First-principles data

S at the Σ3 (111)[1-10] symmetric tilt grain boundary in bcc Mo, interstitial, 2.91 solute atoms per nm²
functional: LAK + Landauer transport
remark: the same calculation in r2SCAN missed its lab check on pure metals' clean boundaries; may not be converged
solute contribution to the specific grain boundary resistance: 0.225 fΩ m²
resistance–area product (RA): 1.03 fΩ m²
mean electron reflection probability: 54.5 %
area-normalised Landauer conductance, G/A: 0.5283 ×10¹⁵ S/m²

CsCl-type NiAl Σ3 (112)[1-10] symmetric tilt boundary with Mg replacing Ni, solute concentration per unit boundary area: 4.98 nm⁻²
functional: LAK + Landauer transport
remark: the same calculation in r2SCAN missed its lab check on pure metals' clean boundaries; the solute changed the boundary's structure; may not be converged
solute contribution to the specific grain boundary resistance: 0.142 fΩ m²
resistance–area product (RA): 0.448 fΩ m²
mean electron reflection probability: 31.9 %
area-normalised Landauer conductance, G/A: 0.7118 ×10¹⁵ S/m²

P at the Σ11 (113)[1-10] symmetric tilt grain boundary in fcc Cu, substituting for Cu, 3.14 solute atoms per nm²
functional: LAK + Landauer transport
remark: the same calculation in r2SCAN missed its lab check on pure metals' clean boundaries; may not be converged
solute contribution to the specific grain boundary resistance: 0.293 fΩ m²
resistance–area product (RA): 0.360 fΩ m²
mean electron reflection probability: 28.9 %
area-normalised Landauer conductance, G/A: 0.8029 ×10¹⁵ S/m²

Cu-on-Si substitutional defect at a C11b MoSi2 (112)/[1-10] symmetric tilt boundary, solute concentration per unit boundary area: 2.44 nm⁻²
functional: r2SCAN + Landauer transport
remark: this method missed its lab check on pure metals' clean boundaries; may not be converged; sensitive to the cell, as the crystal has few channels
solute contribution to the specific grain boundary resistance: 9.9 fΩ m²
resistance–area product (RA): 24.8 fΩ m²
mean electron reflection probability: 76.3 %
area-normalised Landauer conductance, G/A: 0.03079 ×10¹⁵ S/m²

Cu at the Σ7 (21-30)[0001] symmetric tilt grain boundary in hcp Ru, substituting for Ru, 1.64 solute atoms per nm²
functional: LAK + Landauer transport
remark: the same calculation in r2SCAN missed its lab check on pure metals' clean boundaries; may not be converged
solute contribution to the specific grain boundary resistance: 0.042 fΩ m²
resistance–area product (RA): 0.620 fΩ m²
mean electron reflection probability: 47.7 %
area-normalised Landauer conductance, G/A: 0.7687 ×10¹⁵ S/m²

silicon substituted for nickel at the (101) twin boundary in MnP-structured NiSi, solute concentration per unit boundary area: 0.99 nm⁻²
functional: PBEsol + Landauer transport
remark: the same calculation in r2SCAN missed its lab check on pure metals' clean boundaries; a lower structure may exist; may not be converged
solute contribution to the specific grain boundary resistance: -0.17 fΩ m²
resistance–area product (RA): 1.44 fΩ m²
mean electron reflection probability: 47.7 %
area-normalised Landauer conductance, G/A: 0.3308 ×10¹⁵ S/m²

chlorine at a Σ7 (321)[-111] symmetrical tilt grain boundary in face-centered cubic rhodium, substituted for Rh, areal solute concentration 3.7 atoms/nm²
functional: LAK + Landauer transport
remark: the same calculation in r2SCAN missed its lab check on pure metals' clean boundaries; the solute changed the boundary's structure; may not be converged
solute contribution to the specific grain boundary resistance: 0.046 fΩ m²
resistance–area product (RA): 0.541 fΩ m²
mean electron reflection probability: 55.7 %
area-normalised Landauer conductance, G/A: 1.030 ×10¹⁵ S/m²

interstitial carbon impurity at the asymmetric Σ75 (3 -4 0)/(2 -11 10) grain boundary with 52.2° misorientation in RuAl (CsCl structure), site no. 2 of 125 in order of increasing energy from a machine-learning potential, 0.75 solutes per nm²
functional: PBEsol + Landauer transport
remark: the same calculation in r2SCAN missed its lab check on pure metals' clean boundaries
solute contribution to the specific grain boundary resistance: 0.106 fΩ m²
resistance–area product (RA): 1.39 fΩ m²
electron reflection coefficient R (mean), (3 -4 0) side incidence: 65.3 %
electron reflection coefficient R (mean), (2 -11 10) side incidence: 65.5 %
area-normalised Landauer conductance, G/A: 0.4721 ×10¹⁵ S/m²

sulfur at a Σ7 (321)[-111] symmetrical tilt grain boundary in face-centered cubic iridium, substituted for Ir, areal solute concentration 3.62 atoms/nm²
functional: PBEsol + Landauer transport
remark: the same calculation in r2SCAN missed its lab check on pure metals' clean boundaries; the solute changed the boundary's structure; may not be converged
solute contribution to the specific grain boundary resistance: 0.016 fΩ m²
resistance–area product (RA): 0.740 fΩ m²
mean electron reflection probability: 59.9 %
area-normalised Landauer conductance, G/A: 0.8092 ×10¹⁵ S/m²

Cl substituting for Ti at the (101) twin boundary in C54 TiSi2, solute loading 1.24 atoms nm⁻², a the shortest axis, c the longest
functional: PBEsol + Landauer transport
remark: the same calculation in r2SCAN missed its lab check on pure metals' clean boundaries; may not be converged
solute contribution to the specific grain boundary resistance: 0.594 fΩ m²
resistance–area product (RA): 1.56 fΩ m²
mean electron reflection probability: 50.1 %
area-normalised Landauer conductance, G/A: 0.3206 ×10¹⁵ S/m²

S at the asymmetric 61.9° grain boundary (1 -5 5)/(-7 -1 1) (Σ17) in fluorite CoSi2, lowest arrangement found, 3.96 solute atoms per nm²
functional: r2SCAN + Landauer transport
remark: this method missed its lab check on pure metals' clean boundaries; the solute changed the boundary's structure; may not be converged
solute contribution to the specific grain boundary resistance: -0.17 fΩ m²
resistance–area product (RA): 2.80 fΩ m²
electron reflection coefficient R (mean), (1 -5 5) side incidence: 69.2 %
electron reflection coefficient R (mean), (-7 -1 1) side incidence: 68.8 %
area-normalised Landauer conductance, G/A: 0.2469 ×10¹⁵ S/m²

Mn_Al substitution at the Σ5 (310)[001] STGB in Cu3Au-type Al3Sc, solute concentration per unit boundary area: 1.89 nm⁻²
functional: PBEsol + Landauer transport
remark: the same calculation in r2SCAN missed its lab check on pure metals' clean boundaries; the functionals differ widely on the added resistance; what a magnetic solute adds depends strongly on the functional; may not be converged
solute contribution to the specific grain boundary resistance: 0.1 fΩ m²
resistance–area product (RA): 1.86 fΩ m²
mean electron reflection probability: 52.0 %
area-normalised Landauer conductance, G/A: 0.2791 ×10¹⁵ S/m²